According to harmonic transition-state theory on rev-vdW-DF2, the reaction CH3* → CH2* + H* on Ru(10-11) (remark: this method missed its lab check on barriers) has a log10 of the forward rate constant in s⁻¹ at 200 °C of 9.5, a log10 of the forward rate constant in s⁻¹ at 300 °C of 10.1, a log10 of the forward rate constant in s⁻¹ at 400 °C of 10.5 and a log10 kb (s⁻¹ per site, unit coverages) at 300 °C of 6.9. At the harmonic transition-state theory on RPBE//rev-vdW-DF2 level, CH₃N* dissociation to CH₂N* + H* at the (321) surface of molybdenum shows a log10 of the forward rate constant in s⁻¹ at 200 °C of 6.9, a log10 of the forward rate constant in s⁻¹ at 300 °C of 7.8, a log10 of the forward rate constant in s⁻¹ at 400 °C of 8.4 and a log10 kb (s⁻¹ per site, unit coverages) at 300 °C of 5.1.